DFT results

Our DFT code (r2SCAN) predicts that diamond (111) terminated with 2/3 H and 1/3 OH has an ionisation potential of 3.95 eV and an electron affinity of -0.428 eV.
VASP (HSE06) predicts that mixed As/CN-terminated Ge(111) (As:CN = 2:1) has an ionisation potential of 6.90 eV and an electron affinity of 6.15 eV.